Simulation summary

PBEsol on r²SCAN geometries predicts that Os on Mo's site in MoC in P-6m2 (rich limits set by the pure elements or spontaneous vacancies, ignoring other compounds) (remark: not checked against measurements) has a solution energy (Mo-rich, Os from bulk Os) of 0.79 eV and a solution energy (C-rich, Os from bulk Os) of 0.34 eV.

r²SCAN+rVV10 on r²SCAN geometries gives a single interstitial La atom in a-MgSiO3 (q = 0, average of the lowest-energy sites of the cells) (remark: not checked against measurements; a learned potential made the glass; charge or spin leaves the guest in some cells; the glass settled further in some cells) a solution energy (against bulk La) of -0.38 eV and a solution energy (against a free La atom) of -4.59 eV.

r²SCAN gives a single interstitial Sb atom in a-Cu50Zr50 (initial guess: largest voids, structure relaxed, mean across sites) (remark: not checked against measurements; a learned potential made the glass) a solution energy (against bulk Sb) of -0.77 eV.

PBEsol on r²SCAN geometries predicts that one extra Sr atom in porous carbon-doped silicon oxide (SiCOH) with two methyl groups for each three Si (net charge +2, Fermi energy at midgap, cell average over ground-state sites) (remark: not checked against measurements; the glass is a bond-switching model) has a solution energy (against bulk Sr) of -1.01 eV and a solution energy (against a free Sr atom) of -2.82 eV.

r²SCAN gives an extra W atom in amorphous Si4O5N2 (charge +3, Fermi level at mid-gap, mean over cells' lowest sites) (remark: not checked against measurements; a learned potential made the glass) a solution energy (against bulk W) of 8.33 eV and a solution energy (against a free W atom) of 0.40 eV.

PBEsol on r²SCAN geometries predicts that an interstitial Al atom in phosphosilicate glass with P/Si ratio 1/8 (net charge +2, Fermi energy at midgap, cell average over ground-state sites) (remark: not checked against measurements; the glass is a bond-switching model) has a solution energy (against bulk Al) of 1.36 eV.

RPBE on r²SCAN geometries predicts that the Hf(Al) defect in trigonal Ni2Al3 in P-3m1 (most stable of the symmetry-inequivalent sites, chemical-potential limits from the pure elements or the onset of spontaneous vacancies, other compounds neglected) (remark: not checked against measurements) has a solution energy (Ni-rich, Hf from bulk Hf) of -0.04 eV and a solution energy (Al-rich, Hf from bulk Hf) of 0.95 eV.

r²SCAN predicts that the Si(Al) defect in hexagonal Ta2AlC in P6_3/mmc (remark: not checked against measurements) has a solution energy (against bulk Si and bulk Al) of 0.36 eV.

r²SCAN gives a single interstitial Ir atom in a-AlN (net charge +1, Fermi energy at midgap, cell average over ground-state sites) (remark: not checked against measurements; a learned potential made the glass; the glass settled further in some cells) a solution energy (against bulk Ir) of 2.90 eV and a solution energy (against a free Ir atom) of -4.21 eV.

optB86b-vdW on r²SCAN geometries predicts that the Fe(Ir) defect in cubic IrAl in Pm-3m (remark: not checked against measurements; may not be converged with the cell's size) has a solution energy (against bulk Fe and bulk Ir) of 0.56 eV.

r²SCAN+rVV10 on r²SCAN geometries predicts that an added Fe atom in organosilicate glass (SiCOH), methyl-to-silicon ratio 2:3 (net charge -1, Fermi energy at midgap, cell average over ground-state sites) (remark: not checked against measurements; the glass is a bond-switching model) has a solution energy (against bulk Fe) of 5.44 eV and a solution energy (against a free Fe atom) of 0.55 eV.

PBEsol on r²SCAN geometries predicts that a single interstitial Rh atom in a-MgAl2O4 (net charge +3, Fermi energy at midgap, cell average over ground-state sites) (remark: not checked against measurements; a learned potential made the glass) has a solution energy (against bulk Rh) of 4.75 eV and a solution energy (against a free Rh atom) of -1.93 eV.

optB86b-vdW on r²SCAN geometries predicts that the Ag(Al) defect in cubic PtAl2 in Fm-3m (Δμi ≤ 0 and vacancy E_f ≥ 0 as the only bounds on the rich limits, no limits from other compounds) (remark: not checked against measurements) has a solution energy (Pt-rich, Ag from bulk Ag) of 0.26 eV and a solution energy (Al-rich, Ag from bulk Ag) of 1.58 eV.

r²SCAN predicts that the Sc(Ta) defect in tetragonal Ta4N5 in I4/m (remark: not checked against measurements) has a solution energy (against bulk Sc and bulk Ta) of -2.10 eV.

DD-PBE0 on r²SCAN geometries gives sp²-bonded a-BN with one extra Sb atom (net charge +1, Fermi energy at midgap, cell average over ground-state sites) (remark: not checked against measurements; the glass is a bond-switching model; the guest binds to a flaw of the glass in some cells; the glass settled further in some cells) a solution energy (against a free Sb atom) of -1.01 eV.

RPBE on r²SCAN geometries predicts that interstitial Na in Ti2N in P42/mnm (remark: not checked against measurements) has a solution energy (against bulk Na) of 6.17 eV.

rev-vdW-DF2 on r²SCAN+rVV10 geometries predicts that one H2O molecule in amorphous SnO2 (at one cell's lowest site, centred 2.27 Å from the nearest atom of the undisturbed glass, closest contact H to O 1.40 Å) (remark: not checked against measurements; a learned potential made the glass; for the intact gas, which may also react with the glass) has a solution energy (from the free gas, negative if bound) of -0.46 eV.

RPBE on r²SCAN geometries gives a single interstitial Ge atom in a-Ru50Zr50 (initial guess: largest voids, structure relaxed, mean across sites) (remark: not checked against measurements; a learned potential made the glass) a solution energy (against bulk Ge) of -0.99 eV and a solution energy at the easiest hop's saddle (against bulk Ge) of 0.10 eV.

r²SCAN predicts that an extra Mg atom in amorphous Ga2O3 (charge +2, Fermi level at mid-gap, mean over cells' lowest sites) (remark: not checked against measurements; a learned potential made the glass) has a solution energy (against bulk Mg) of -4.97 eV and a solution energy (against a free Mg atom) of -6.68 eV.

PBE0-D3(BJ) on r²SCAN+rVV10 geometries gives one H2 molecule in a-Zr2Al2O7 (min.-energy site, 1 cell, d(center–nearest atom) = 2.08 Å in pristine glass, min. contact d(H···O) = 1.94 Å) (remark: not checked against measurements; a learned potential made the glass; for the intact gas, which may also react with the glass) a solution energy (from the free gas, negative if bound) of 0.27 eV.

RPBE on r²SCAN geometries gives the La(Ni) defect in orthorhombic Ni2Si in Pnma (lowest-energy inequivalent site) (remark: not checked against measurements) a solution energy (against bulk La and bulk Ni) of 3.77 eV.

optB86b-vdW on r²SCAN geometries gives the In(P) defect in hexagonal MoP in P-6m2 (remark: not checked against measurements) a solution energy (against bulk In and bulk P) of 3.50 eV.

RPBE on rescaled r²SCAN geometries gives P trapped at a vacancy of N in MoN in Pnma (P next to 6 Mo and 6 N, including the vacancy's formation, P taken from P2 gas, removed N referred to the pure element) (remark: not checked against measurements; the defect's cell may have distorted, which slightly raises its energy) a solution energy (without zero-point energy) of 1.10 eV and a solution energy (with zero-point energy from r2SCAN) of 1.16 eV.

PBEsol on rescaled r²SCAN geometries predicts that S trapped at a vacancy of Ti in TiSi in Pnma (S next to 1 Si and 4 Ti, host Si displaced off the lattice sites, including the vacancy's formation, S taken from H2S with release of H2, removed Ti referred to the pure element) (remark: not checked against measurements) has a solution energy (without zero-point energy) of 3.19 eV and a solution energy (with zero-point energy from r2SCAN) of 3.11 eV.